First-principles data

When rhombohedral NiPtTe2 (R3m) is calculated with r²SCAN+rVV10, the nearest neighbours (Ni–Te) is 2.48 Å, the nearest neighbours (Ni–Pt) is 2.59 Å and the nearest neighbours (Pt–Te) is 2.61 Å.
When rhombohedral Rb3CrCl6 (R-3c) is calculated with r²SCAN+U+rVV10, the nearest neighbours (Cr–Cl) is 2.38 Å and the nearest neighbours (Rb–Cl) is 3.25 Å.
We ran r²SCAN+rVV10 on monoclinic Ra4AsBr4 (C2/m) and found that its nearest neighbours (Ra–As) is 3.29 Å and its nearest neighbours (Ra–Br) is 3.37 Å.
When monoclinic UTiI6 (C2/m) is calculated with r²SCAN+U+rVV10, the nearest neighbours (Ti–I) is 2.91 Å and the nearest neighbours (U–I) is 3.02 Å.
When orthorhombic BaNi2Zn (Pmma) is calculated with DFT (r2SCAN), the nearest neighbours (Ni–Zn) is 2.39 Å, the nearest neighbours (Ni–Ni) is 2.43 Å and the nearest neighbours (Ba–Ni) is 2.95 Å.
We ran DFT (r2SCAN) on rhombohedral La8Ir3PtAu4 (R-3m) and found that its nearest neighbours (La–Ir) is 2.90 Å, its nearest neighbours (La–Pt) is 2.97 Å and its nearest neighbours (La–Au) is 3.13 Å.
When orthorhombic Gd2W3O12 (Pbcn) is calculated with DFT (r2SCAN), the nearest neighbours (W–O) is 1.77 Å and the nearest neighbours (Gd–O) is 2.27 Å.
When rhombohedral Na4Sc3NpSe8 (R-3m) is calculated with DFT (r2SCAN), the nearest neighbours (Sc–Se) is 2.75 Å, the nearest neighbours (Np–Se) is 2.88 Å and the nearest neighbours (Na–Se) is 2.91 Å.
We ran DFT (r2SCAN) on Pt2AuB (R3m) and found that its nearest neighbours (Pt–B) is 2.14 Å and its nearest neighbours (Pt–Au) is 2.83 Å.
When Sc3Ru2Ge3 (Cmcm) is calculated with DFT (r2SCAN), the nearest neighbours (Ru–Ge) is 2.39 Å and the nearest neighbours (Sc–Ge) is 2.78 Å.
When Zn(HSeO3)2·4H2O (C2/c) is calculated with r²SCAN+rVV10, the nearest neighbours (H–O) is 0.98 Å, the nearest neighbours (Se–O) is 1.68 Å and the nearest neighbours (Zn–O) is 2.02 Å.
We ran DFT (r2SCAN) on tetragonal YCuSbO (P4/nmm) and found that its nearest neighbours (Y–O) is 2.23 Å and its nearest neighbours (Cu–Sb) is 2.62 Å.
When monoclinic Ta5W11 (Pm) is calculated with DFT (r2SCAN), the nearest neighbours (Ta–W) is 2.74 Å and the nearest neighbours (W–W) is 2.74 Å.
When monoclinic KNaPt(CN)4·3H2O (Cc) is calculated with r²SCAN+rVV10, the nearest neighbours (O–H) is 0.97 Å, the nearest neighbours (C–N) is 1.16 Å, the nearest neighbours (Pt–C) is 1.98 Å, the nearest neighbours (Na–O) is 2.35 Å and the nearest neighbours (K–O) is 2.75 Å.
When tetragonal Mn2Fe (I4/mmm) is calculated with DFT (r2SCAN), the nearest neighbours (Mn–Mn) is 2.55 Å and the nearest neighbours (Mn–Fe) is 2.57 Å.
We ran DFT (r2SCAN) on body-centered cubic Rb and found that its nearest neighbours (Rb–Rb) is 4.97 Å.
When orthorhombic Sc6FeRu5 (Immm) is calculated with DFT (r2SCAN), the nearest neighbours (Sc–Ru) is 2.73 Å and the nearest neighbours (Sc–Fe) is 2.80 Å.
When tetragonal VRh5In4 (P4/mmm) is calculated with DFT (r2SCAN), the nearest neighbours (V–Rh) is 2.61 Å and the nearest neighbours (Rh–In) is 2.77 Å.
When trigonal CsLiCeBr6 (P-31c) is calculated with r²SCAN+rVV10, the nearest neighbours (Li–Br) is 2.74 Å, the nearest neighbours (Ce–Br) is 2.78 Å and the nearest neighbours (Cs–Br) is 3.56 Å.
When Fe3Co3Ge2 (Pmmm) is calculated with DFT (r2SCAN), the nearest neighbours (Co–Ge) is 2.47 Å, the nearest neighbours (Fe–Co) is 2.47 Å and the nearest neighbours (Fe–Fe) is 2.47 Å.
We ran DFT (r2SCAN) on ScHfRu2 (P4/mmm) and found that its nearest neighbours (Hf–Ru) is 2.78 Å and its nearest neighbours (Sc–Ru) is 2.78 Å.
When rhombohedral SrSc2Ir9 (R-3m) is calculated with DFT (r2SCAN), the nearest neighbours (Ir–Ir) is 2.60 Å, the nearest neighbours (Sc–Ir) is 2.98 Å and the nearest neighbours (Sr–Ir) is 3.04 Å.
We ran r²SCAN+rVV10 on triclinic RbAg2TiCl8 (P-1) and found that its nearest neighbours (Ti–Cl) is 2.31 Å, its nearest neighbours (Ag–Cl) is 2.48 Å and its nearest neighbours (Rb–Cl) is 3.22 Å.
We ran DFT (r2SCAN) on LaCoGe2 (Cmcm) and found that its nearest neighbours (Co–Ge) is 2.33 Å and its nearest neighbours (La–Ge) is 3.18 Å.